{"formula": "ordered GaTe0.5Se0.25S0.25", "case": "free-standing 2D crystal", "xc": "LDA", "remark": "doubtful", "IP [eV]": 5.1}